First-principles data

| formula | space group | case | theory | remark | result | observed |
|---|---|---|---|---|---|---|
| orthorhombic CaLiAs | Pnma, #62 | - | HSE06+D3 | - | computed min. direct gap 1.61 eV; computed band gap including spin-orbit coupling 1.55 eV; density ρ 3.57 g/cm3; formation energy ΔEcp relative to the most competing phases -107 meV/atom | - |
| cubic Ga3InAs4 | P-43m, #215 | - | HSE06 hybrid DFT | - | computed min. direct gap 0.92 eV; computed band gap including spin-orbit coupling 0.79 eV | In0.25Ga0.75As (alloy, F-43m): band gap 1.18 eV (film, strained on GaAs, optical measurement) |
| Sc2RuIn | P4/mmm | - | r2SCAN meta-GGA | - | formation energy -0.66 eV per atom | - |
| monoclinic TlKS(011) slab | P21/m, #11 | - | r²SCAN+rVV10 | - | surface energy 0.27 J/m^2 | - |
| η2-AlCu(010) slab | - | - | RPBE | - | RPBE molecular adsorption energy of H2O -0.17 eV | - |
| AgFeMo2O8 | C2/m | - | r²SCAN+rVV10 | - | density ρ 4.63 g/cm3; formation energy ΔEcp relative to the most competing phases 44 meV/atom; crystal binding energy relative to isolated atoms 5.35 eV per atom | - |
| hexagonal SnAgLa3Se7 | P63, #173 | - | HSE06 hybrid DFT | - | computed E_gap 2.31 eV | - |
| Pd5AlP | P4/mmm | (112) surface | the study of adsorption in HSE06 (starting from r²SCAN's structures) | - | adsorption energy E_ads of H at the HSE06 level -0.77 eV; adsorption energy E_ads of S at the HSE06 level -1.258 eV; HSE06 adsorption energy of H relative to that of S 0.48 eV | - |
| tetragonal Sr3GeO5(301) slab | I4cm, #108 | - | r2SCAN meta-GGA | may be polar | surface energy 1.06 J/m^2 | - |
| fluorite-type rhodium dihydride(111) slab | - | - | r2SCAN meta-GGA | - | surface energy 0.79 J/m^2 | - |
| orthorhombic Al5Ni2Ca(103) slab | Immm, #71 | spin polarization neglected | r2SCAN meta-GGA | - | surface energy 1.35 J/m^2 | - |
| orthorhombic MgTb2BaO5 | Immm, #71 | - | r2SCAN meta-GGA | 4f moments left out | magnetic moment 0.00 μ_B/atom | - |
| tetragonal dinickel nitride(110) slab | P4/mmm, #123 | spin polarization neglected | r2SCAN meta-GGA | - | workfunction 4.72 eV | - |
| monoclinic NbZrCrTe4 | Cm, #8 | - | r2SCAN meta-GGA | - | atomic volume 27.1 Å^3/atom | - |
| wurtz-stannite GaCd2AgS4(010) slab | - | - | HSE06, as a correction to r²SCAN+rVV10 | - | ionization energy (HSE06) 6.66 eV; EA (HSE06) 4.35 eV | - |
| cubic Mg2Sc6N | Fm-3m, #225 | - | r2SCAN meta-GGA | - | formation energy -0.48 eV per atom | - |
| orthorhombic Zr2Pa(100) slab | Cmcm, #63 | - | r²SCAN+rVV10 | - | workfunction 3.40 eV | - |
| tetragonal ZnPt5Si(113) slab | P4/mmm, #123 | - | r2SCAN meta-GGA | - | surface energy 1.74 J/m^2 | - |
| orthorhombic Ga3LaSr | Cmcm, #63 | - | r²SCAN+rVV10 | - | density ρ 5.50 g/cm3; formation energy ΔEcp relative to the most competing phases 13 meV/atom; crystal binding energy relative to isolated atoms 3.74 eV per atom; density of states at the Fermi level 0.52 per eV per atom | - |
| orthorhombic Bi2Ca3O | Cmcm, #63 | neutral vacant calcium site (Va(Ca)) | r²SCAN+rVV10 | - | ΔM_tot per vacancy 0.00 μB | - |
| orthorhombic ZnRh2Y2 | Immm, #71 | - | r²SCAN+rVV10 | - | bulk modulus B 116 GPa | - |
| hexagonal Ga3Zr6Hf4Sb3 | P-62m, #189 | - | r2SCAN meta-GGA | - | formation energy -0.67 eV per atom | - |
| monoclinic NiMg16Sr7P16 | Cm, #8 | - | r²SCANh | - | density ρ 2.82 g/cm3; formation energy ΔEcp relative to the most competing phases 63 meV/atom | - |
| HfTa5C6 | C2/m | neutral C vacancy | r2SCAN meta-GGA | - | ΔM_tot per vacancy 0.00 μB | - |
| monoclinic Bi8Ag3S13 | C2/m, #12 | - | r²SCAN+rVV10 | - | formation energy -0.36 eV per atom | - |
| Heusler Co2FeGe | Fm-3m | (111) surface | r²SCAN+rVV10 | - | workfunction 4.74 eV | - |
| Hf8C2N3 | C2/m | - | r2SCAN meta-GGA | - | shear elastic modulus 112 GPa; E-modulus 283 GPa | - |
| monoclinic thulium(III) sulfide | P21/m, #11 | zinc at the thulium position (Zn(Tm)) | r²SCAN, against HSE06's band edges | 4f levels left out | acceptor transition level relative to the valence band maximum 0.42 eV; deepest defect energy level (above the VBM or below the CBM, whichever is closer) 0.42 eV | - |
| hexagonal Be2Zr(10-11) slab | P6/mmm, #191 | - | r²SCAN+rVV10 | - | workfunction 3.75 eV | - |
| orthorhombic Sn2Cs2ICl5 | Amm2, #38 | tellurium at the iodine position (Te(I)) | r²SCAN+rVV10, against HSE06's band edges | - | acceptor transition level relative to the valence band maximum 0.00 eV; deepest defect energy level (above the VBM or below the CBM, whichever is closer) 0.00 eV | - |
| orthorhombic Cr2NdB6 | Immm, #71 | - | r2SCAN meta-GGA | - | shear elastic modulus 187 GPa; E-modulus 429 GPa | - |
| TbNi2P2 | I4/mmm | (116) surface, no spin | r2SCAN meta-GGA | - | surface energy 1.29 J/m^2 | - |